Simulation summary

[ωB97M-V//ωB97X-D3(BJ)] gaseous HfF(NMe2)2, name: bis(dimethylamido)fluorohafnium: weight of Hf-centered 6s orbitals in the relaxed anion's excess-electron orbital = 45 %, weight of Hf-centered 5d orbitals in the relaxed anion's excess-electron orbital = 44 %, contribution from outside the free atoms' occupied shells to the extra electron's orbital in the optimised anion = 6 %, root-mean-square radius of the excess electron's orbital at the optimized anion geometry = 2.4 Å